Computed values

alpha-Al2O3 (space group R-3c), interstitial Ru, net spin 0 μB at charge +2 and 1 μB at charge +1
functional: DD-r2SCAN
remark: such values missed their lab check
relaxation energy in charge state +2, from the equilibrium geometry of charge state +1: 1.80 eV
Huang–Rhys factor on the q = +2 potential energy surface, starting from the q = +1 structure: 23
effective phonon energy ħΩ in charge state +2, along the +2/+1 configuration coordinate: 71 meV
relaxation energy in charge state +1, from the equilibrium geometry of charge state +2: 1.84 eV
Huang–Rhys factor on the q = +1 potential energy surface, starting from the q = +2 structure: 25
effective phonon energy ħΩ in charge state +1, along the +2/+1 configuration coordinate: 67 meV

diamond cubic silicon, Pt-Na pair (Pt_Si–Naᵢ), net spin 1 μB at charge 0 and 0 μB at charge -1
functional: HISS
remark: the spin is unsure; such values missed their lab check
relaxation energy in charge state 0, from the equilibrium geometry of charge state -1: 0.16 eV
Huang–Rhys factor on the q = 0 potential energy surface, starting from the q = -1 structure: 8.1
effective phonon energy ħΩ in charge state 0, along the 0/-1 configuration coordinate: 20 meV
relaxation energy in charge state -1, from the equilibrium geometry of charge state 0: 0.15 eV
Huang–Rhys factor on the q = -1 potential energy surface, starting from the q = 0 structure: 7.6
effective phonon energy ħΩ in charge state -1, along the 0/-1 configuration coordinate: 19 meV

monoclinic HfO2 (space group P21/c), Mo on Hf's site, net spin 0 μB at charge +2 and 1 μB at charge +1
functional: HISS
remark: such values missed their lab check
relaxation energy in charge state +2, from the equilibrium geometry of charge state +1: 0.98 eV
Huang–Rhys factor on the q = +2 potential energy surface, starting from the q = +1 structure: 19
effective phonon energy ħΩ in charge state +2, along the +2/+1 configuration coordinate: 44 meV
relaxation energy in charge state +1, from the equilibrium geometry of charge state +2: 1.07 eV
Huang–Rhys factor on the q = +1 potential energy surface, starting from the q = +2 structure: 21
effective phonon energy ħΩ in charge state +1, along the +2/+1 configuration coordinate: 44 meV

wurtzite gallium(III) nitride, Ru substituting for Ga, net spin 1 μB at charge +2 and 0 μB at charge +1
functional: HSE06 hybrid DFT
remark: such values missed their lab check
relaxation energy in charge state +2, from the equilibrium geometry of charge state +1: 0.47 eV
Huang–Rhys factor on the q = +2 potential energy surface, starting from the q = +1 structure: 8.1
effective phonon energy ħΩ in charge state +2, along the +2/+1 configuration coordinate: 50 meV
relaxation energy in charge state +1, from the equilibrium geometry of charge state +2: 0.48 eV
Huang–Rhys factor on the q = +1 potential energy surface, starting from the q = +2 structure: 8.2
effective phonon energy ħΩ in charge state +1, along the +2/+1 configuration coordinate: 51 meV

wurtzite AlN (space group P63mc), vacancy of N, net spin 1 μB at charge +2 and 0 μB at charge +1
functional: HSE06 hybrid DFT
remark: such values missed their lab check
relaxation energy in charge state +2, from the equilibrium geometry of charge state +1: 1.06 eV
Huang–Rhys factor on the q = +2 potential energy surface, starting from the q = +1 structure: 31
effective phonon energy ħΩ in charge state +2, along the +2/+1 configuration coordinate: 30 meV
relaxation energy in charge state +1, from the equilibrium geometry of charge state +2: 1.23 eV
Huang–Rhys factor on the q = +1 potential energy surface, starting from the q = +2 structure: 28
effective phonon energy ħΩ in charge state +1, along the +2/+1 configuration coordinate: 39 meV

CuAu-I ordered In₀.₅Ga₀.₅As, Ga-on-As antisite, net spin 0 μB at charge 0 and 1 μB at charge -1
functional: HISS
remark: such values missed their lab check
relaxation energy in charge state 0, from the equilibrium geometry of charge state -1: 0.24 eV
Huang–Rhys factor on the q = 0 potential energy surface, starting from the q = -1 structure: 23
effective phonon energy ħΩ in charge state 0, along the 0/-1 configuration coordinate: 10 meV
relaxation energy in charge state -1, from the equilibrium geometry of charge state 0: 0.29 eV
Huang–Rhys factor on the q = -1 potential energy surface, starting from the q = 0 structure: 25
effective phonon energy ħΩ in charge state -1, along the 0/-1 configuration coordinate: 11 meV

monoclinic InGaZnO₄ (IGZO) (space group P2/m, No. 10), vacancy-H pair (V_Zn–Hᵢ), with its cations ordered, net spin 1 μB at charge +2 and 0 μB at charge +1
functional: DD-r2SCAN
remark: such values missed their lab check
relaxation energy in charge state +2, from the equilibrium geometry of charge state +1: 0.99 eV
Huang–Rhys factor on the q = +2 potential energy surface, starting from the q = +1 structure: 31
effective phonon energy ħΩ in charge state +2, along the +2/+1 configuration coordinate: 27 meV
relaxation energy in charge state +1, from the equilibrium geometry of charge state +2: 1.33 eV
Huang–Rhys factor on the q = +1 potential energy surface, starting from the q = +2 structure: 38
effective phonon energy ħΩ in charge state +1, along the +2/+1 configuration coordinate: 31 meV

β-silicon nitride, Se substituting for N, on the N site with 3 Si neighbours at a mean 1.74 Å, net spin 1 μB at charge -2 and 0 μB at charge -3
functional: HSE06 hybrid DFT
remark: it has rearranged away from the named sites; one charge is never the lowest (negative U); such values missed their lab check
relaxation energy in charge state -2, from the equilibrium geometry of charge state -3: 1.37 eV
relaxation energy in charge state -3, from the equilibrium geometry of charge state -2: 1.05 eV